DFT results

Mg<sub>3</sub>S<sub>2</sub>Te in P6<sub>3</sub>mc, no. 186; DFT (r2SCAN); average volume per atom: 25.9 Å^3/atom
rock-salt YTe; hybrid DFT (HSE06); mean density of states in a window of roughly ±0.2 eV centred on E<sub>F</sub>: 0.487 states/eV per atom; Fermi-surface average of v<sub>F</sub>: 9.414 10⁵ m/s
K2NiCoH6 (potassium nickel cobalt hydride) in No. 164; hybrid DFT (HSE06) (remark: doubtful: the run may have ended in a false, metastable or unconverged electronic or spin state); enthalpy of formation: -0.24 eV per atom
CoGa2SSe3 in P1; DFT (PBEsol) (remark: not the ground state); net spin moment: 0.43 Bohr magnetons per atom
MgCdZnSe2S in P1, P1 order with 56% unlike pairs; hybrid DFT (HSE06); enthalpy of formation: -1.02 eV per atom
Ba<sub>3</sub>InO<sub>4</sub>F in I4/mcm, no. 140; DFT (PBEsol); calculated bandgap: 3.16 eV
CsH3Cd2S2O10 in C2/m; DFT (PBEsol); bulk modulus K: 36 GPa
MgZrAg in P4/nmm, no. 129; EAM (force field) (remark: doubtful: it relaxed to a cell whose proportions differ from the given one's by over 8%); bulk modulus K: 68 GPa
C<sub>7</sub>H<sub>8</sub>N<sub>4</sub>S in P2<sub>1</sub>, no. 4; r2SCAN+rVV10; harmonic average of the effective mass of holes over crystal directions: 3.573 m₀
CaMnRuSi<sub>2</sub> in I-4m2, no. 119, magnetic moments in a 120° spiral; DFT (r2SCAN); mean density of states in a window of roughly ±0.4 eV centred on E<sub>F</sub>: 0.530 states/eV per atom; largest on-site spin moment: 3.022 μ_B
C<sub>4</sub>H<sub>3</sub>BrN<sub>2</sub> in P2<sub>1</sub>/c, no. 14, pressure: 2 GPa; optB88-vdW; calculated bandgap: 2.82 eV
SrB<sub>6</sub> in Pm-3m, no. 221; DFT-LDA; average volume per atom: 10.1 Å^3/atom
YSc<sub>2</sub>InC in P4/mmm, no. 123; DFT (PBEsol); bulk modulus K: 97 GPa
Ba<sub>2</sub>SrTi<sub>3</sub>O<sub>9</sub> in Amm2, no. 38; rigid-ion Morse (force field) (remark: doubtful); bulk modulus K: 165 GPa
HfNbGaC in Pm, no. 6; DFT (PBEsol); average volume per atom: 14.9 Å^3/atom
V3Al2C2N3 in R3m, -2% biaxial strain in the (10-10) plane; DFT (r2SCAN); average volume per atom: 8.4 Å^3/atom
Au<sub>2</sub>Co<sub>2</sub>TeO<sub>6</sub> in C2/m, no. 12, +3% biaxial strain parallel to (010); CHGNet 0.3.0 (machine-learned potential); average volume per atom: 14.8 Å^3/atom
θ-Al<sub>2</sub>O<sub>3</sub>; WC; calculated minimum direct band gap: 4.728 eV [observed: Al2O3 (sapphire, R-3c): band gap 9.0 eV (300 K)]
Mo<sub>5</sub>Ag<sub>3</sub> in C2/m, no. 12; LAK (remark: doubtful: it includes the strain energy of another functional's geometry); enthalpy of formation: 0.65 eV per atom
VCuGa2 in P4/mmm; DFT (PBEsol); calculated bandgap: 0.00 eV
C<sub>4</sub>H<sub>9</sub>NO<sub>2</sub>S in P-1, no. 2; rVV10 (remark: doubtful: the cell isn't fully relaxed); enthalpy of formation: -0.45 eV per atom
Zr4TiIn5 in P4/mmm; DFT (r2SCAN); mean density of states in a window of roughly ±0.2 eV centred on E<sub>F</sub>: 0.645 states/eV per atom
CsLaTa<sub>2</sub>O<sub>6</sub> in Fm-3m, no. 225; DFT (r2SCAN); enthalpy of formation: -2.90 eV per atom
AgCo<sub>2</sub>SbTe<sub>4</sub> in I-42m, no. 121; SevenNet-l3i5 (machine-learned potential); average volume per atom: 28.7 Å^3/atom
TaWHf2C4 in C2/m; DFT (PBEsol); enthalpy of formation: -0.70 eV per atom
Zr<sub>3</sub>HfSe<sub>2</sub>Te<sub>6</sub> in P2/m, no. 10, -2.4% biaxial strain parallel to (010); r2SCAN+rVV10; average volume per atom: 28.8 Å^3/atom
SrHSeBr in P63mc; DFT (r2SCAN); calculated density: 3.655 g/cm³; avg. NN distance r<sub>NN</sub>: 2.280 angstrom; a-axis lattice constant: 5.114 angstrom; c lattice constant: 9.928 angstrom; average Sr-site bond length (13 nearest neighbors): 3.525 angstrom
CuCdZn<sub>2</sub>O<sub>4</sub> in P3m1, no. 156; MACE-MPA-0 (machine-learned potential); average volume per atom: 13.3 Å^3/atom
ZrZnSnAl in Pmmm, no. 47; PET-OMat-S (machine-learned potential); average volume per atom: 19.0 Å^3/atom
Y<sub>3</sub>CoAl<sub>3</sub>Si<sub>2</sub> in P-62m, no. 189, [0001]–[1-100] shear strain: +3%; rVV10; mean density of states in a window of roughly ±0.2 eV centred on E<sub>F</sub>: 0.296 states/eV per atom; ΔE vs. the undeformed cell: 5.182 meV per atom; τ: 2.914 GPa
thoreaulite (Ta<sub>2</sub>SnO<sub>6</sub>), -4.5% biaxial strain parallel to (010); GLLB-SC (remark: doubtful); electron band mass: 2.39 m₀
Fe3C2 in Cmcm; HISS (remark: doubtful: the cell isn't fully relaxed); average volume per atom: 9.2 Å^3/atom